Simulation summary

Compound; Space group; Case; Theory; Remark; Result
LaAg2 intermetallic; P6/mmm, No. 191; -; rev-vdW-DF2; -; calculated electronic band gap 0.00 eV
LuB3O6; C2, No. 5; -; hybrid DFT (HSE06); -; calculated electronic band gap 6.69 eV
CoRhNiAl3; P3m1; -; DFT (PBEsol); -; "density ρ 6.867 g/cm^3; nearest-neighbor distance averaged over all atoms 2.476 Å; lattice constant a 4.092 Å; unit-cell parameter c 5.028 Å; mean bond length between the Co site and its 14 nearest neighbours 2.670 Å"
CuAlF4 (copper aluminum fluoride); Cmmm, No. 65; at 2 GPa; PBE+D3(BJ); -; volume 11.6 Å3/atom
ZrSiC2; P3m1, No. 156; +1% biaxial strain in the (0001) plane; DFT (PBEsol); -; calculated electronic band gap 0.76 eV
Bi4Te2Se; R-3m, No. 166; +0.8% uniaxial strain along [1-100]; PBE+D3(BJ); -; average transverse strain -0.284 %
InAlTe3 (indium aluminum telluride); R-3, No. 148; -; SCAN; doubtful; DOS within ~0.2 eV of EF 0.015 states/eV per atom
Cs2SiBrI5; I4mm, No. 107; -; DFT (PBEsol); -; formation energy -1.11 eV atom⁻¹
HfZrTi2N4; Pmmm; +1.2% biaxial strain in the (100) plane; SevenNet-l3i5 (machine-learned potential); -; "strain energy Es 4.685 meV atom⁻¹; average in-plane stress (tensile positive) 5.627 GPa"
LiScMn2O4; P4/mmm; -; SevenNet-l3i5 (machine-learned potential); not the ground state; volume 11.9 Å3/atom
Mn4IrSi7 (manganese iridium silicide); I-4m2, No. 119; -; DFT (PBE); -; calculated k-mesh bandgap (can be wider than the actual bandgap, values under 0.1 eV given as 0) 0.00 eV
TiHfCN; P4/mmm, No. 123; -1.6% biaxial strain in the (100) plane; DFT (r2SCAN); -; "unit-cell parameter c 4.323 Å; density ρ 9.695 g/cm^3; nearest-neighbor distance averaged over all atoms 2.162 Å; min. Hf–1NN distance 2.162 Å; longest Hf–neighbour distance in the first coordination sphere 2.236 Å; perpendicular strain ε⊥ along the (100) normal 0.879 %"